gaseous Se(SiH3)Cl, name: chloro(silyl)selenium | G0W0@ωB97X-D3(BJ)//ωB97X-D3(BJ) (remark: not checked against measurements) | binding energy of occupied level 9 (counted from the highest, with levels of like energy grouped): 21.7 eV | binding energy of occupied level 10 (counted from the highest, with levels of like energy grouped): 26.0 eV